hexagonal LaZn<sub>3</sub>PbSi [P6<sub>3</sub>/mmc, no. 194]; PBEsol; average volume per atom: 20.5 Å^3/atom
orthorhombic BaZnF<sub>4</sub> [Cmc2<sub>1</sub>, no. 36], (010) facet, 14.6 Å film; PBEsol; γ<sub>surf</sub>: 0.29 J/m2
tetragonal MnFe<sub>3</sub>Ni<sub>2</sub> [P4/mmm, no. 123]; PBEsol (remark: doubtful); D(E) averaged from about 0.4 eV below to about 0.4 eV above E<sub>F</sub>: 1.051 states/eV per atom; near-E<sub>F</sub> spin polarization: -8.57 %; maximum local spin moment: 2.462 Bohr magnetons
Cd3Ga2SnO8 [Cm]; SevenNet-0+D3(BJ) (machine-learned potential); G<sub>VRH</sub>: 27.85 GPa; Young's modulus (Voigt–Reuss–Hill average): 78.39 GPa; VRH Poisson's ratio: 0.407
trigonal Ti<sub>2</sub>HfCN<sub>2</sub> [P-3m1, no. 164], molybdenum substituting for titanium (MoTi), 1 in 8; PBE; D(E) averaged from about 0.4 eV below to about 0.4 eV above E<sub>F</sub>: 0.299 states/eV per atom
monoclinic TaMoSe<sub>4</sub> [Cm, no. 8], 2D form, 2 layers; LDA; Fermi-level density of states: 0.565 states/eV per atom
CuGaAsBr [R3m], (11-20) surface, 8.1 Å film; PBE+D4; electron affinity (EA): 3.86 eV
monoclinic WMo<sub>2</sub>S<sub>6</sub> [Cm, no. 8], 2D form, 2 layers; PBE (remark: doubtful); electron affinity (EA): 4.05 eV
orthorhombic Fe<sub>2</sub>PtPd [Pmmm, no. 47]; vdW-DF (remark: doubtful: it includes the strain energy of another functional's geometry); formation energy: -0.10 eV per atom
TiO2-II [Pbcn], neutral Li interstitial, 24-atom cell, Ti-rich; PBEsol; defect formation energy: -0.98 eV
monoclinic ZrSnSe<sub>4</sub> [C2/m, no. 12], 2D form, 1 layer; SevenNet-0 (machine-learned potential) (remark: doubtful: it includes the strain energy of another functional's geometry); formation energy: -0.86 eV per atom
SiGe [P-6m2], Al substituting for Si (next to 4 Si), 1 in 36; revPBE (remark: doubtful: it includes the strain energy of another functional's geometry); substitution energy E<sub>sub</sub>: 0.20 eV
γ-P<sub>3</sub>N<sub>5</sub>, silicon substituting for phosphorus (SiP) (4-fold site), 8.33% Si; r2SCAN; computed largest energy gap near the Fermi level: 3.230 eV; computed E<sub>gap</sub> (HOMO-LUMO): 0.000 eV [experiment: P3N5 (amorphous): optical gap = 5.1 eV (film, approximate value)]
Mg4SeSTe2 [Pm]; PBEsol; G<sub>VRH</sub>: 13.15 GPa; Young's modulus (Voigt–Reuss–Hill average): 35.78 GPa; maximum zone-centre phonon frequency ω<sub>max</sub> of the modelled cell: 323.4 cm⁻¹; ΔE<sub>mix</sub> vs. Pmn21 Mg<sub>2</sub>SeTe and Pmn21 Mg<sub>2</sub>STe: 1.528 meV per atom; VRH Poisson's ratio: 0.360; longitudinal sound speed in the polycrystalline material: 4.216 km s⁻¹
orthorhombic B<sub>4</sub>NP<sub>3</sub> [Pmm2, no. 25], neutral missing phosphorus atom (VP) (site 2 of 2), 32-atom cell; PBE+D3; maximum local spin moment: 0.440 Bohr magnetons
orthorhombic Co<sub>2</sub>Si, (001) facet, 3.5 Å film; PBEsol; γ<sub>surf</sub>: 2.66 J/m2
monoclinic HfTiS<sub>4</sub> [Pc, no. 7], (010) facet, 6.2 Å film; r2SCAN; electron affinity (EA): 5.40 eV
SrPb2Al3Ge3H3 [R3]; PBEsol; elastic Debye temperature θ<sub>D</sub>: 201.2 K
trigonal Al<sub>6</sub>As<sub>2</sub>PSb<sub>3</sub> [P31m, no. 157]; SCAN; formation energy: -0.36 eV per atom
cubic AuAlGa [F-43m, no. 216], (110) facet, 8.5 Å film; r2SCAN+D3(BJ); computed band gap E<sub>g</sub>: 0.00 eV
trigonal Ni<sub>2</sub>In<sub>3</sub> [P-3m1, no. 164], cadmium substituting for indium (CdIn) (11-fold site), 1 in 18; LDA (remark: doubtful: it includes the strain energy of another functional's geometry); substitution energy E<sub>sub</sub>: 0.26 eV
rhombohedral MoSi<sub>7</sub>C<sub>8</sub> [R3m, no. 160], gallium substituting for silicon (GaSi) (site 5 of 7), 14.3% Ga; r2SCAN; a: 3.118 Å; unit cell dimension c: 62.08 Å; mean distance between the dopant and its 4 nearest neighbours: 1.996 Å; relative change in volume per atom: 2.271 %
TiNiGe2 [Pmn21], (010) surface, 11.5 Å film; PBEsol; D(E) averaged from about 0.2 eV below to about 0.2 eV above E<sub>F</sub>: 0.542 states/eV per atom
orthorhombic Pb<sub>2</sub>SnSe<sub>2</sub>Te [Imm2, no. 44]; GLLB-SC; computed lowest direct bandgap: 0.290 eV